* Bi6NpO12 (space group R-3), temperature: 300: Boltzmann equation in PET-OMat, on a structure that the potential relaxed and DFT didn't (remark: without scattering by spins) bb component of the lattice thermal conductivity tensor at 300 K (BTE with MLIP force constants) 1.22 W m-1 K-1, c-axis lattice thermal conductivity at 300 K from the Boltzmann transport equation with a machine-learned potential 1.65 W m-1 K-1
* NdMnO4 (space group I41/amd), temperature: 300: Boltzmann equation in PET-OMat, on a structure that the potential relaxed and DFT didn't (remark: without scattering by spins) bb component of the lattice thermal conductivity tensor at 300 K (BTE with MLIP force constants) 5.55 W m-1 K-1, c-axis lattice thermal conductivity at 300 K from the Boltzmann transport equation with a machine-learned potential 9.27 W m-1 K-1
* La₂GeS (space group I4₁/amd, no. 141), temperature: 300: Boltzmann equation in PET-MAD, on a structure that the potential relaxed and DFT didn't (remark: without scattering by electrons; metallic, and in good metals electrons carry most of the heat; the lattice part leaves out scattering by electrons, so may be too high) bb component of the lattice thermal conductivity tensor at 300 K (BTE with MLIP force constants) 4.75 W m-1 K-1, c-axis lattice thermal conductivity at 300 K from the Boltzmann transport equation with a machine-learned potential 3.99 W m-1 K-1
* Cu₂GaS₃ (space group Cc, no. 9), temperature: 300: Boltzmann equation in PET-MAD, on a structure that the potential relaxed and DFT didn't (remark: without scattering by electrons; metallic, and in good metals electrons carry most of the heat; the lattice part leaves out scattering by electrons, so may be too high) bb component of the lattice thermal conductivity tensor at 300 K (BTE with MLIP force constants) 12.41 W m-1 K-1, c-axis lattice thermal conductivity at 300 K from the Boltzmann transport equation with a machine-learned potential 15.49 W m-1 K-1
* V2O3 (space group C2/c), temperature: 300: Boltzmann equation in PET-OMat, on a structure that the potential relaxed and DFT didn't (remark: without scattering by spins) bb component of the lattice thermal conductivity tensor at 300 K (BTE with MLIP force constants) 15.38 W m-1 K-1, c-axis lattice thermal conductivity at 300 K from the Boltzmann transport equation with a machine-learned potential 18.40 W m-1 K-1
* CuNiV₄O₁₂ (space group C2, no. 5), temperature: 300: Boltzmann equation in PET-OMat, on a structure that the potential relaxed and DFT didn't (remark: without scattering by spins) bb component of the lattice thermal conductivity tensor at 300 K (BTE with MLIP force constants) 2.12 W m-1 K-1, c-axis lattice thermal conductivity at 300 K from the Boltzmann transport equation with a machine-learned potential 2.58 W m-1 K-1
* CaVO2 (space group R-3m), temperature: 300: Boltzmann equation in PET-OMat, on a structure that the potential relaxed and DFT didn't (remark: without scattering by spins) bb component of the lattice thermal conductivity tensor at 300 K (BTE with MLIP force constants) 23.18 W m-1 K-1, c-axis lattice thermal conductivity at 300 K from the Boltzmann transport equation with a machine-learned potential 17.86 W m-1 K-1
* A-site-ordered perovskite YCu₃Cr₄O₁₂, temperature: 300: Boltzmann equation in PET-OMat, on a structure that the potential relaxed and DFT didn't (remark: without scattering by spins) bb component of the lattice thermal conductivity tensor at 300 K (BTE with MLIP force constants) 5.90 W m-1 K-1, c-axis lattice thermal conductivity at 300 K from the Boltzmann transport equation with a machine-learned potential 5.90 W m-1 K-1
* Dy₂MnPdO₆ (space group P2₁/c, no. 14), temperature: 300: Boltzmann equation in PET-OMat, on a structure that the potential relaxed and DFT didn't (remark: without scattering by spins) bb component of the lattice thermal conductivity tensor at 300 K (BTE with MLIP force constants) 2.57 W m-1 K-1, c-axis lattice thermal conductivity at 300 K from the Boltzmann transport equation with a machine-learned potential 2.15 W m-1 K-1
* chrysoberyl-type beryllium chromite, temperature: 300: Boltzmann equation in PET-OMat, on a structure that the potential relaxed and DFT didn't (remark: without scattering by spins) bb component of the lattice thermal conductivity tensor at 300 K (BTE with MLIP force constants) 48.74 W m-1 K-1, c-axis lattice thermal conductivity at 300 K from the Boltzmann transport equation with a machine-learned potential 47.73 W m-1 K-1
* Sn2Te3 (space group R-3m), temperature: 300: Boltzmann equation in PET-MAD, on a structure that the potential relaxed and DFT didn't (remark: without scattering by electrons; metallic, and in good metals electrons carry most of the heat; the lattice part leaves out scattering by electrons, so may be too high) bb component of the lattice thermal conductivity tensor at 300 K (BTE with MLIP force constants) 3.99 W m-1 K-1, c-axis lattice thermal conductivity at 300 K from the Boltzmann transport equation with a machine-learned potential 0.65 W m-1 K-1
* hausmannite (trimanganese tetraoxide), temperature: 300: Boltzmann equation in PET-OMat, on a structure that the potential relaxed and DFT didn't (remark: without scattering by spins) bb component of the lattice thermal conductivity tensor at 300 K (BTE with MLIP force constants) 14.29 W m-1 K-1, c-axis lattice thermal conductivity at 300 K from the Boltzmann transport equation with a machine-learned potential 7.56 W m-1 K-1 [lab value: thermal conductivity 7.23 W/(m K) (ceramic, 310.9 K, bulk density 4.21 g/cm3)]
* Gd2ReO5 (space group P4/n), temperature: 300: Boltzmann equation in PET-OMat, on a structure that the potential relaxed and DFT didn't (remark: without scattering by spins) bb component of the lattice thermal conductivity tensor at 300 K (BTE with MLIP force constants) 1.76 W m-1 K-1, c-axis lattice thermal conductivity at 300 K from the Boltzmann transport equation with a machine-learned potential 2.36 W m-1 K-1
* In₅SnSb₃Te (space group P1, no. 1), temperature: 300, grain: 20: Boltzmann equation in PET-MAD, on a structure that the potential relaxed and DFT didn't (remark: without scattering by electrons) bb component of the lattice thermal conductivity tensor at 300 K (BTE with MLIP force constants) 6.61 W m-1 K-1, c-axis lattice thermal conductivity at 300 K from the Boltzmann transport equation with a machine-learned potential 6.68 W m-1 K-1, orientationally averaged lattice thermal conductivity κ_lat with grain-boundary scattering (d = 20 nm, T = 300 K, ML potential, BTE) 1.46 W m-1 K-1
* Cu2CoSiO5 (space group C2/c), temperature: 300, grain: 50: Boltzmann equation in PET-OMat, on a structure that the potential relaxed and DFT didn't (remark: without scattering by spins) bb component of the lattice thermal conductivity tensor at 300 K (BTE with MLIP force constants) 0.86 W m-1 K-1, c-axis lattice thermal conductivity at 300 K from the Boltzmann transport equation with a machine-learned potential 1.88 W m-1 K-1, orientationally averaged lattice thermal conductivity κ_lat with grain-boundary scattering (d = 50 nm, T = 300 K, ML potential, BTE) 1.15 W m-1 K-1
* Mn₃WO₆ (space group R-3, no. 148), temperature: 300: Boltzmann equation in PET-OMat, on a structure that the potential relaxed and DFT didn't (remark: without scattering by spins) bb component of the lattice thermal conductivity tensor at 300 K (BTE with MLIP force constants) 2.00 W m-1 K-1, c-axis lattice thermal conductivity at 300 K from the Boltzmann transport equation with a machine-learned potential 1.88 W m-1 K-1
* Gd₃InO₆ (space group R-3, no. 148), temperature: 300: Boltzmann equation in PET-OMat, on a structure that the potential relaxed and DFT didn't (remark: without scattering by spins) bb component of the lattice thermal conductivity tensor at 300 K (BTE with MLIP force constants) 8.20 W m-1 K-1, c-axis lattice thermal conductivity at 300 K from the Boltzmann transport equation with a machine-learned potential 7.31 W m-1 K-1
* Sc₂GeSe (space group I4₁/amd, no. 141), temperature: 300: Boltzmann equation in PET-MAD, on a structure that the potential relaxed and DFT didn't (remark: without scattering by electrons; metallic, and in good metals electrons carry most of the heat; the lattice part leaves out scattering by electrons, so may be too high) bb component of the lattice thermal conductivity tensor at 300 K (BTE with MLIP force constants) 16.27 W m-1 K-1, c-axis lattice thermal conductivity at 300 K from the Boltzmann transport equation with a machine-learned potential 7.56 W m-1 K-1
* Ag₂CuCoO₄ (space group P2/m, no. 10), temperature: 300: Boltzmann equation in PET-OMat, on a structure that the potential relaxed and DFT didn't (remark: without scattering by spins) bb component of the lattice thermal conductivity tensor at 300 K (BTE with MLIP force constants) 25.29 W m-1 K-1, c-axis lattice thermal conductivity at 300 K from the Boltzmann transport equation with a machine-learned potential 22.92 W m-1 K-1
* cobalt pyrovanadate (space group P2₁/c, no. 14), temperature: 300: Boltzmann equation in PET-OMat, on a structure that the potential relaxed and DFT didn't (remark: without scattering by spins) bb component of the lattice thermal conductivity tensor at 300 K (BTE with MLIP force constants) 4.08 W m-1 K-1, c-axis lattice thermal conductivity at 300 K from the Boltzmann transport equation with a machine-learned potential 4.04 W m-1 K-1
* Na2Ni7O14 (space group P-1), temperature: 300: Boltzmann equation in PET-OMat, on a structure that the potential relaxed and DFT didn't (remark: without scattering by spins) bb component of the lattice thermal conductivity tensor at 300 K (BTE with MLIP force constants) 2.02 W m-1 K-1, c-axis lattice thermal conductivity at 300 K from the Boltzmann transport equation with a machine-learned potential 3.19 W m-1 K-1
* In2VO5 (space group Pna21), temperature: 300, grain: 50: Boltzmann equation in PET-OMat, on a structure that the potential relaxed and DFT didn't (remark: without scattering by spins) bb component of the lattice thermal conductivity tensor at 300 K (BTE with MLIP force constants) 4.95 W m-1 K-1, c-axis lattice thermal conductivity at 300 K from the Boltzmann transport equation with a machine-learned potential 4.13 W m-1 K-1, orientationally averaged lattice thermal conductivity κ_lat with grain-boundary scattering (d = 50 nm, T = 300 K, ML potential, BTE) 2.78 W m-1 K-1
* Cd2Sn2Bi3P (space group C2), temperature: 300: Boltzmann equation in PET-MAD, on a structure that the potential relaxed and DFT didn't (remark: without scattering by electrons; metallic, and in good metals electrons carry most of the heat; the lattice part leaves out scattering by electrons, so may be too high) bb component of the lattice thermal conductivity tensor at 300 K (BTE with MLIP force constants) 1.82 W m-1 K-1, c-axis lattice thermal conductivity at 300 K from the Boltzmann transport equation with a machine-learned potential 1.58 W m-1 K-1
* calcite-type VBO3 (space group R-3c), temperature: 300: Boltzmann equation in PET-OMat, on a structure that the potential relaxed and DFT didn't (remark: without scattering by spins) bb component of the lattice thermal conductivity tensor at 300 K (BTE with MLIP force constants) 31.70 W m-1 K-1, c-axis lattice thermal conductivity at 300 K from the Boltzmann transport equation with a machine-learned potential 29.24 W m-1 K-1
* tetragonal PbVO₃, temperature: 300: Boltzmann equation in PET-OMat, on a structure that the potential relaxed and DFT didn't (remark: without scattering by spins) bb component of the lattice thermal conductivity tensor at 300 K (BTE with MLIP force constants) 8.02 W m-1 K-1, c-axis lattice thermal conductivity at 300 K from the Boltzmann transport equation with a machine-learned potential 3.39 W m-1 K-1